## TiN/(AlN)_9/GaN at ε = −2% with In in layer 3 of the channel
PBE results
remark: planes in order from the GaN
sheet electron density: 21.6 10¹²/cm²
minimum nitride-plane buckling: 0.60 Å
depth of the confined electron gas: 5.95 Å
subband energy separation: 1.13 eV

## NbN on nitride planes Al·Al·Al·Al·Ga·Al·Al·Ga·Al·Al·Ga·Al on GaN at −1.3% strain, In in channel plane 2
PBE results
remark: planes in order from the GaN
sheet electron density: 16.9 10¹²/cm²
averaged barrier height φ_avg: 1.49 eV
minimum nitride-plane buckling: 0.59 Å
depth of the confined electron gas: 3.81 Å
subband energy separation: 0.938 eV

## NbC-gated GaN with a 10-monolayer nitride barrier (layer sequence 9×Al, 1×Ga) and In in channel monolayer 3 at strain ε = −2.4%
PBE results
remark: planes in order from the GaN
sheet electron density: 15.1 10¹²/cm²
averaged barrier height φ_avg: 2.22 eV
minimum nitride-plane buckling: 0.61 Å
depth of the confined electron gas: 6.00 Å
subband energy separation: 1.15 eV

## TiC on nitride planes Al·Al·Al·Al·Al·Al·Al·Al·Al·Al on GaN at −2% strain, Al in channel plane 6
PBE results
remark: planes in order from the GaN
sheet electron density: 3.95 10¹²/cm²
averaged barrier height φ_avg: 2.31 eV
minimum nitride-plane buckling: 0.61 Å
depth of the confined electron gas: 21.1 Å
subband energy separation: 0.313 eV